DFT results

1. amorphous Ga-Zn oxide (Ga:Zn = 2:1), O atom (bonded to 3 Ga at 1.87 to 1.88 Å), defect-free, quenched sample 3: r2SCAN meta-GGA (remark: such values missed their lab check; a learned potential made the glass) ¹⁷O quadrupole coupling C_Q (eQV_zz/h) 5.17 MHz, η (EFG) 0.16